Simulation summary

r2SCAN+rVV10 predicts that the Pd(111) surface carrying 7.6 adsorbed fluorine atoms per nm², with no termination before adsorption (in-plane supercell area: 0.79 nm2) (remark: a rebuilt layer, which a real surface needn't reach; its electronic state is in doubt; r2SCAN+rVV10's magnetism here may be an artefact) has a mean net atomic charge (Bader) of added F with 3 Pd neighbours of -0.62 e and a mean F-Pd bond distance for added F coordinated to 3 Pd of 2.202 Å.
r2SCAN+rVV10 predicts that GaN(10-10):OH,H (one OH per top Ga, one H per top N) + 2.0 HCl nm⁻² (in-plane supercell area: 0.99 nm2) has a mean net atomic charge (Bader) of added Cl with 1 Ga neighbours of -0.63 e and a mean Cl-Ga bond distance for added Cl coordinated to 1 Ga of 2.186 Å.
r2SCAN+rVV10 predicts that the GaAs(110) surface carrying 4.4 adsorbed hydrogen atoms per nm², with no adsorbates beforehand (in-plane supercell area: 1.35 nm2) has a mean net atomic charge (Bader) of added H with 1 As neighbours of -0.22 e and a mean H-As bond distance for added H coordinated to 1 As of 1.511 Å.
r2SCAN+rVV10 predicts that initially bare tetragonal SrTiO3(001), SrO-ended, after adsorbing 7.4 HBr per nm² (1.21 nm² cell) (remark: a rebuilt layer, which a real surface needn't reach) has a Bader charge averaged over added bromine atoms that each bind 2 Sr and sit over 0.6 Å below one or more of those of -0.79 e and a mean bond length d_Br–Sr of an added Br atom bound to 2 Sr with at least one of them over 0.6 Å higher than itself of 3.039 Å.
r2SCAN+rVV10 gives a rearranged form of bare monoclinic ZrO2(001), after replacing 0.9 O per nm² by S (in-plane supercell area: 1.07 nm2) a mean net atomic charge (Bader) of added S with 3 Zr neighbours of -1.24 e and a mean S-Zr bond distance for added S coordinated to 3 Zr of 2.729 Å.
r2SCAN+rVV10 predicts that initially bare α-Al2O3(1-102), after replacing 12.3 O per nm² by S (in-plane supercell area: 1.22 nm2) (remark: a rebuilt layer, which a real surface needn't reach) has a mean net atomic charge (Bader) of added S with 3 Al neighbours of -1.58 e and a mean S-Al bond distance for added S coordinated to 3 Al of 2.329 Å.
r2SCAN+rVV10 gives initially bare W(110), after adsorbing 10.6 Br per nm² (0.85 nm² cell) a mean net atomic charge (Bader) of added Br with 3 W neighbours of -0.41 e and a mean Br-W bond distance for added Br coordinated to 3 W of 2.601 Å.
r2SCAN+rVV10 gives the Au(100) surface carrying 3.0 adsorbed sulfur atoms per nm², with no termination before adsorption (in-plane supercell area: 1.34 nm2) a mean net atomic charge (Bader) of added S with 4 Au neighbours of -0.33 e and a mean S-Au bond distance for added S coordinated to 4 Au of 2.486 Å.
r2SCAN+rVV10 gives Ge(100)(2×1)-Cl (one Cl atop each dimer atom) with 1.6 F per nm² substituted for Cl (in-plane supercell area: 1.28 nm2) a mean net atomic charge (Bader) of added F with 1 Ge neighbours of -0.70 e and a mean F-Ge bond distance for added F coordinated to 1 Ge of 1.738 Å.
r2SCAN+rVV10 gives the Ir(100) surface carrying 3.4 adsorbed nitrogen atoms per nm², with no termination before adsorption (in-plane supercell area: 1.18 nm2) (remark: a rebuilt layer, which a real surface needn't reach) a mean net atomic charge (Bader) of added N with 3 Ir neighbours of -0.82 e and a mean N-Ir bond distance for added N coordinated to 3 Ir of 1.929 Å.
r2SCAN+rVV10 gives rearranged OH-terminated amorphous Ta2O5 after adsorption of 0.8 HCl/nm² (in-plane supercell area: 1.27 nm2) (remark: one patch of a glass that a learned potential made; the starting surface has a lower form) a mean net atomic charge (Bader) of added Cl with 1 Ta neighbours of -0.70 e and a mean Cl-Ta bond distance for added Cl coordinated to 1 Ta of 2.499 Å.
r2SCAN+rVV10 gives pristine CoSi2(111) slab with Si-Co-Si trilayer termination after Cl adsorption at 8.2 per nm² (in-plane supercell area: 1.10 nm2) a mean net atomic charge (Bader) of added Cl with 1 Si neighbours of -0.74 e and a mean Cl-Si bond distance for added Cl coordinated to 1 Si of 2.046 Å.